Zr(NEtMe)4 adsorbed on hydroxylated monoclinic ZrO2(-111), with 4.5 bridging OH per nm² (adsorbed without dissociation, 0.75/nm²) was studied in r2SCAN+rVV10 (remark: not checked against measurements; a bond of the surface opens), where its adsorption energy, negative when adsorption is favourable equals -2.27 eV.

Within PBEsol on HSE06 geometries, a Ga antisite on the N site in GaN (net charge 0, S = 1 spin state, roughly trigonal (C_3v)) is found to have an integrated spin density summed over all Ga sites of 1.28 electrons and an integrated spin density summed over all N sites of 0.72 electrons.

Within ωB97X-D3(BJ), gaseous RuO2(OH)2⁻ (doublet, anion of: dihydroxodioxoruthenium) is found to have a zero-point vibrational energy (ZPVE) of 0.916 eV, a lowest normal-mode frequency (harmonic) of 131 cm⁻¹ and a highest vibrational frequency in the harmonic approximation of 3891 cm⁻¹.

The reaction [C4H4S]* + Mo(CO)6 → [C4H4S]Mo(CO)5* + CO at a full inhibitor layer of thiophene (bound by thiophene → C4H4S*; 2.7 per nm²) on clean W(110) surface (1.48 nm² supercell) was studied in optB88-vdW//r2SCAN+rVV10 (remark: not checked against measurements; other bonds change too), where its energy change of reaction from isolated reactants to adsorbed products equals -2.18 eV and its reaction energy including product desorption, relative to the separated reactants equals 0.34 eV.

A pair made of H in an interstitial position and W on the Hf site in m-HfO2 (C1-symmetric defect with net charge -1) was studied in RPBE at r2SCAN's lattice, where its length of the defect's H-W bond equals 1.675 Å.

Within HSE06-D3//r2SCAN+rVV10, AlMe3 adsorbed on bare MgO(100) (coverage 0.71 per nm², intact) (remark: not checked against measurements) is found to have a ΔE_ads relative to ½ Al2(CH3)6(g) of -1.79 eV.

Within binary-encounter-Bethe (BEB) theory on Hartree-Fock orbitals with an ωB97M-V threshold, gaseous Fe(CO)4(NH3) (name: amminetetracarbonyliron) (remark: not checked against measurements; its ionization threshold is unsure; Hartree-Fock's electronic state may differ from DFT's) is found to have a total cross section for ionization by electron impact at 50 eV of 14.0 Å², a total cross section for ionization by electron impact at 70 eV of 15.9 Å², a total cross section for ionization by electron impact at 100 eV of 16.6 Å², a total cross section for ionization by electron impact at 200 eV of 14.6 Å², a total cross section for ionization by electron impact at 500 eV of 9.38 Å² and a total cross section for ionization by electron impact at 1000 eV of 5.91 Å².

The reaction Ru(tmm)(CO)3 → Ru(tmm)(CO)3* (between the inhibitors; Ru(tmm)(CO)3 = tricarbonyl(trimethylenemethane)ruthenium) at a full inhibitor layer of benzaldehyde (bound by benzaldehyde → C7H5O* + ½ H2; 2.5 per nm²), less one molecule per cell, on bare Ru(0001) (1.57 nm² cell) was studied in rev-vdW-DF2//r2SCAN+rVV10 (remark: not checked against measurements; the inhibitors move aside, over an unknown barrier), where its energy change of reaction from isolated reactants to adsorbed products equals -2.25 eV.